Simulation summary

| Compound | Symmetry | Theory | Result |
|---|---|---|---|
| Rb2SrSnBr6 | P21/c | r²SCAN+rVV10 | Br 4p-band center vs. VBM (occupied states) -1.92 eV |
| MnSn2Cl6 | P42/mnm, no. 136 | r²SCAN+U+rVV10 | Cl 3p-band center vs. VBM (occupied states) -3.00 eV |
| Ra2GeTe2Se2 | P21/m, no. 11 | r²SCAN+rVV10 | Te 5p-band center vs. VBM (occupied states) -1.48 eV; Se 4p orbital occupancy per atom 4.9; Se 4p-band center vs. VBM (occupied states) -2.02 eV |
| KTm2Cu3Se5 | Cmcm, no. 63 | r2SCAN meta-GGA | Se 4p-band center vs. VBM (occupied states) -3.32 eV |
| TlSeS2 | P1, no. 1 | r²SCAN+rVV10 | S 3p-band center vs. VBM (occupied states) -3.86 eV |
| RbAg2NbBr8 | P-1 | r²SCAN+rVV10 | Br 4p-band center vs. VBM (occupied states) -2.88 eV |
| CsLuMgSe3 | Cmcm, no. 63 | r²SCAN+rVV10 | Se 4p-band center vs. VBM (occupied states) -1.62 eV |
| GaMo4Te4Se4 | F-43m, no. 216 | r2SCAN meta-GGA | Te 5s-band center vs. VBM (occupied states) -11.34 eV; Te 5p orbital occupancy per atom 4.2; Te 5p-band center vs. VBM (occupied states) -2.85 eV; Se 4p orbital occupancy per atom 4.2; Se 4p-band center vs. VBM (occupied states) -3.46 eV |
| C16H14Br2S2 | P1, no. 1 | r²SCAN+rVV10 | Br 4p-band center vs. VBM (occupied states) -2.75 eV |
| LaScTe3 | Pnma, no. 62 | r²SCAN+rVV10 | Te 5s-band center vs. VBM (occupied states) -11.17 eV; Te 5p orbital occupancy per atom 4.6; Te 5p-band center vs. VBM (occupied states) -2.79 eV |
| Rb3Tl3BaI8 | R-3m | r²SCAN+rVV10 | Ba 5p-band center vs. VBM (occupied states) -12.16 eV; I 5p orbital occupancy per atom 5.6; I 5p-band center vs. VBM (occupied states) -1.06 eV |
| AcCuS2 | P21/c | r2SCAN meta-GGA | S 3p-band center vs. VBM (occupied states) -3.15 eV |
| CeFeCl6 | C2/m | r²SCAN+U+rVV10 | Cl 3p-band center vs. VBM (occupied states) -2.16 eV |
| cubic caesium germanium bromide | Pm-3m, no. 221 | r²SCAN+rVV10 | Br 4p-band center vs. VBM (occupied states) -3.49 eV |
| CsUS3 | P63/mmc | r²SCAN+rVV10 | S 3p-band center vs. VBM (occupied states) -1.91 eV |
| Tl3MnCl6 | P-1, no. 2 | r²SCAN+U+rVV10 | Cl 3p-band center vs. VBM (occupied states) -2.66 eV |
| ThTe2At2 | C2/m, no. 12 | r²SCAN+rVV10 | Te 5p-band center vs. VBM (occupied states) -1.97 eV; At 6p orbital occupancy per atom 5.1; At 6p-band center vs. VBM (occupied states) -2.01 eV |
| Cs2HgNpCl6 | Pmmn | r²SCAN+rVV10 | Np 5f-band center vs. VBM (occupied states) -0.85 eV; Cl 3p orbital occupancy per atom 5.4; Cl 3p-band center vs. VBM (occupied states) -2.50 eV |
| Tl2Sc2ZrSe6 | C2/m | r²SCAN+rVV10 | Se 4p-band center vs. VBM (occupied states) -2.68 eV |
| AgPb2IBr4 | C2/m, no. 12 | r²SCAN+rVV10 | I 5p-band center vs. VBM (occupied states) -1.18 eV; Br 4p orbital occupancy per atom 5.4; Br 4p-band center vs. VBM (occupied states) -2.28 eV |
| K2AuTaS4 | Fddd, no. 70 | r²SCAN+rVV10 | S 3p-band center vs. VBM (occupied states) -2.44 eV |
| Ag15Nb2V3S20 | P-42m | r²SCAN+rVV10 | S 3p-band center vs. VBM (occupied states) -3.39 eV |
| Tl2BaPbCl6 | P21/c, no. 14 | r²SCAN+rVV10 | Pb 6s-band center vs. VBM (occupied states) -5.66 eV; Pb 6p orbital occupancy per atom 1.2; Cl 3p orbital occupancy per atom 5.6; Cl 3p-band center vs. VBM (occupied states) -1.61 eV |
| RbTlGa2Br8 | R-3 | r²SCAN+rVV10 | Ga 4s-band center vs. VBM (occupied states) -7.11 eV; Ga 4p orbital occupancy per atom 1.6; Br 4p orbital occupancy per atom 5.3; Br 4p-band center vs. VBM (occupied states) -1.45 eV |